We ran GFN1-xTB (tight binding) on Ga4AlAs5 (Cm) (-1% uniaxial strain along [010]) and found that its average volume per atom is 23 Å3/atom. When SnPbSeTe (R3m) is calculated with rVV10, the average volume per atom is 32 Å3/atom.